monoclinic HfO2 (P21/c), hydrogen–niobium defect pair (H_i–Nb_Hf), N↑ − N↓ equivalent to 1 μB at q = +1 and 0 μB at q = 0, higher-lying local minimum at q = +1
functional: HSE06 + one-dimensional multiphonon theory
remark: a lower electronic state was found; one vibration describes it poorly; the host also self-traps holes; such values missed their lab check badly, and real capture can be far faster
direct nonradiative multiphonon hole capture cross section at T = 300 K, initial charge state 0: 1.8e-17 cm²
direct nonradiative multiphonon hole capture cross section at T = 150 K, initial charge state 0: 2.1e-17 cm²
direct nonradiative multiphonon hole capture cross section at T = 450 K, initial charge state 0: 2.1e-17 cm²
direct multiphonon hole capture coefficient at 300 K for the defect in charge state 0: 1.2e-10 cm³/s
thermal activation energy of σ_p near 300 K, hole capture by the defect in charge state 0: 0.00 eV